When La on Zr's site next to interstitial H in HfZrO4 (Pc) (polar orthorhombic phase, Hf and Zr in alternate (001) planes, charge +1, spin 1/2, about C1 symmetry) is calculated with r2SCAN on HSE06 geometries (remark: a lower, rearranged state exists), the summed spin population Σρ(H) is 0.00 electrons, the summed spin population Σρ(Hf) is -0.01 electrons, the summed spin population Σρ(La) is 0.03 electrons, the summed spin population Σρ(O) is 0.99 electrons and the summed spin population Σρ(Zr) is -0.02 electrons.